Computed values

| crystal | space group | system | theory | remark | result |
|---|---|---|---|---|---|
| Ga₆AlAs₄Sb₃ | Cm | neutral antimony monovacancy (site 3 of 3), 42 atoms/cell | r2SCAN | doubtful | net spin moment of the cell 0.903 μB |
| Si | Ia3̄ | molybdenum at a substitutional site, 1 out of 64 | mBEEF | - | net spin moment of the cell 2.002 μB; largest spin moment on one atom 1.493 μB |
| CsH₂SI | P2₁/m | tellurium dopant on an iodine site, 1 out of 6 | PBEsol | - | net spin moment of the cell 1.002 μB; largest spin moment on one atom 0.419 μB |
| Ba₈AgAs₅ | I4̄ | neutral silver on the arsenic site (site 1 of 2), 28 atoms/cell | vdW-DF-C09 | doubtful: the moment doesn't fit the electron count, so bands are partly filled on this k-mesh | net spin moment of the cell 0.914 μB; largest spin moment on one atom 0.077 μB |
| AgCu2PSe4 | I-42m | Co substituting for Cu, 1 in 8 | r2SCAN | - | net spin moment of the cell 2.073 μB; largest spin moment on one atom 2.035 μB |
| In₂MnTeO₈ | Cmmm | magnesium dopant on an indium site, 1 out of 4 | r2SCAN+rVV10 | - | net spin moment of the cell 5 μB; largest spin moment on one atom 2.563 μB |
| NpSeO5 | - | Sc substituting for Np in a sheet, 1 in 4 | PBEsol+U+SOC | - | net spin moment of the cell 0.000 μB; largest spin moment on one atom 0.001 μB |
| elpasolite-type K₂LiFeF₆ | Fm3̄m | neutral lithium monovacancy, 40 atoms/cell | PBEsol | - | net spin moment of the cell 19 μB; largest spin moment on one atom 4.029 μB |
| SrWO4 | C2/c | K substituting for Sr, 1 in 4 | MS-B86bl | - | net spin moment of the cell 1 μB; largest spin moment on one atom 0.084 μB |
| cubic BaSnO3 | Pm-3m | Ce substituting for Ba, 1 in 8 | PBEsol | doubtful | net spin moment of the cell 1.259 μB; largest spin moment on one atom 0.986 μB |
| InNH₅OF₄ | P1̄ | neutral fluorine monovacancy (site 4 of 4), 24 atoms/cell | LDA | doubtful: the moment doesn't fit the electron count, so bands are partly filled on this k-mesh | net spin moment of the cell 0.710 μB; largest spin moment on one atom 0.077 μB |
| Y₂ZnMnO₆ | C2/m | antimony dopant on a manganese site, 1 out of 4 | r2SCAN | - | net spin moment of the cell 10 μB; largest spin moment on one atom 3.399 μB |
| Ga₄N₃P | Pmn2₁ | neutral gallium monovacancy (site 3 of 3), 32 atoms/cell | N12 | - | net spin moment of the cell 3.001 μB; largest spin moment on one atom 0.531 μB |
| MgCdZn2Te4 | P3m1 | Bi substituting for Te (next to 4 Zn), 1 in 16 | BEEF-vdW | doubtful: the moment doesn't fit the electron count, so bands are partly filled on this k-mesh | net spin moment of the cell 0.556 μB; largest spin moment on one atom 0.138 μB |
| CaGe₂O₅ | P1̄ | tungsten dopant on a germanium site (site 2 of 3), 1 out of 12 | PBEsol | doubtful: the moment doesn't fit the electron count, so bands are partly filled on this k-mesh | net spin moment of the cell 1.889 μB; largest spin moment on one atom 0.832 μB |
| chalcopyrite ZnSiAs₂ | I4̄2d | cobalt dopant on a zinc site, 1 out of 8 | r2SCAN | - | net spin moment of the cell 3 μB; largest spin moment on one atom 2.236 μB |
| wolframite-type ScTaO₄ | P2/c | hafnium dopant on a scandium site, 1 out of 4 | r2SCAN+rVV10 | - | net spin moment of the cell 0.955 μB; largest spin moment on one atom 0.112 μB |
| BiTlF₆ | R3̄ | tin dopant on a bismuth site, 1 out of 4 | PBEsol | doubtful: it relaxed to a cell whose proportions differ from the given one's by over 8% | net spin moment of the cell 0.426 μB; largest spin moment on one atom 0.052 μB |
| CaZn₂TeO₆ | R3 | fluorine dopant on an oxygen site (site 1 of 2), 1 out of 24 | r2SCAN | - | net spin moment of the cell 1 μB; largest spin moment on one atom 0.192 μB |
| MgNi4O8 | R-3m | neutral O interstitial, 26-atom cell | PBEsol | - | net spin moment of the cell 3.998 μB; largest spin moment on one atom 1.399 μB |
| CdIn2SnO6 | R3 | neutral Cd-on-In antisite (site 2 of 2), 30-atom cell | optB88-vdW | - | net spin moment of the cell 0.999 μB; largest spin moment on one atom 0.121 μB |
| BaTiN₂ | P4/nmm | vanadium dopant on a titanium site, 1 out of 8 | r2SCAN | doubtful: the moment doesn't fit the electron count, so bands are partly filled on this k-mesh | net spin moment of the cell 0.778 μB; largest spin moment on one atom 0.571 μB |
| GdTaO4 | P2/c | Ti substituting for Ta, 25% Ti | r2SCAN | - | net spin moment of the cell 27 μB; largest spin moment on one atom 6.742 μB |
| In₃Al₃B₂N₈ | Cmm2 | neutral aluminum monovacancy (site 2 of 2), 32 atoms/cell | PBEsol | doubtful: the moment doesn't fit the electron count, so bands are partly filled on this k-mesh | net spin moment of the cell 2.785 μB; largest spin moment on one atom 0.368 μB |
| In₂S₃ | - | bromine dopant on a sulfur site (site 3 of 3) in a sheet, 1 out of 12 | r2SCAN+D4 | doubtful | net spin moment of the cell 0.332 μB; largest spin moment on one atom 0.070 μB |
| In₂Te₅ | C2/m | neutral tellurium monovacancy (next to 4 Te), 35 atoms/cell | r2SCAN+rVV10 | - | net spin moment of the cell 2 μB; largest spin moment on one atom 0.294 μB |
| Sr3GeO5 | I4/mcm | B substituting for Ge, 1 in 4 | TASK | - | net spin moment of the cell 0.997 μB; largest spin moment on one atom 0.136 μB |
| β-Si₃N₄ | - | iridium dopant on a silicon site, 1 out of 18 | PBEsol | - | net spin moment of the cell 1 μB; largest spin moment on one atom 0.353 μB |
| BeCdO₂ | I4̄2d | nitrogen dopant on an oxygen site, 5% N-doped | r2SCAN | - | net spin moment of the cell 1 μB; largest spin moment on one atom 0.536 μB |
| Cd₂GeAs₄ | Pnma | manganese dopant on an arsenic site (4-fold site), 1 out of 16 | LDA | doubtful: the moment doesn't fit the electron count, so bands are partly filled on this k-mesh | net spin moment of the cell 4.441 μB; largest spin moment on one atom 3.848 μB |
| Sr₄Zn₃SF₁₃ | P6̄2m | intermediate pair | vdW-DF-cx | - | net spin moment of the cell 2 μB; largest spin moment on one atom 0.754 μB |
| K2MgC2O6 | R-3m | B substituting for C, 1 in 8 | PBEsol | doubtful: the moment doesn't fit the electron count, so bands are partly filled on this k-mesh | net spin moment of the cell 0.841 μB; largest spin moment on one atom 0.156 μB |